Simulation summary

1. rock-salt magnesia, N-vacancy pair (N_O–v_O), charge +2, spin 1/2, about C2 symmetry, nucleus: Mg with 4 O at 1.96 to 2.09 Å and 1 N at 2.07 Å, 2.07 Å from the atom with the most spin, mean of 2 alike: DD-PBE0 on HSE06 geometries ²⁵Mg quadrupolar coupling constant C_Q -9.45 MHz, net spin within the atom's Voronoi cell -0.008 electrons